At the EAM (force field) level, Cu2NiCo in P4mm shows a bulk modulus of 137 GPa.
According to SevenNet-l3i5 (machine-learned potential), In5BN6 in Cm has a bulk modulus of 136 GPa.